Simulation summary

clean AlN(101̄0), surface Al atom (bonded to 3 N, and to C of the adsorbate; 0.1 Å above the adsorbate-free surface's top heavy atom; one of 2 alike) beside reacted InMe3 (split into CH3In (on N) and 2 × CH3 (on Al)), coverage 1.08 per nm² | r²SCAN on r²SCAN+rVV10 geometries (remark: other products may be lower) | net Bader charge of the aluminum atom in the ground state: 2.38 e | q_Bader(Al) with the core hole (hole charge included): 2.58 e | initial-state Al 2p3/2 CLS range over like atoms (max − min): 0.12 eV